Computed values

When O1 Ti2 Zr2 in No. 123 ((110) in-plane biaxial strain of +1.6%, no out-of-plane cell relaxation) is calculated with LAK, the electronic DOS in a window of about ±0.2 eV centered on the Fermi energy is 0.914 states/eV per atom, the strain-induced change in total energy is 7.873 meV atom⁻¹ and the half-trace of the in-plane stress tensor (compression negative) is 4.845 GPa. We ran DFT (LDA) on cubic perovskite SmNiO$_3$ (initial space group: Pm-3m) and found that its electronic DOS in a window of about ±0.2 eV centered on the Fermi energy is 1.822 states/eV per atom, its near-E$_F$ spin polarization is 89.48 % and its highest spin moment of any atom is 5.155 μB. We ran MS-B86bl on Si7C in Pm (+2% biaxial strain in the (100) plane) and found that its electronic DOS in a window of about ±0.2 eV centered on the Fermi energy is 0.044 states/eV per atom. We ran optPBE-vdW on α-WB in No. 141 and found that its electronic DOS in a window of about ±0.2 eV centered on the Fermi energy is 0.307 states/eV per atom.